First-principles data

Formula & Space group & Case & Functional & Remark & Energy of substitution [eV] \\
\hline
AgCu6 & I4/mmm & Li substituting for Ag, 1 in 5 & LDA & doubtful: it includes the strain energy of another functional's geometry & -0.96 \\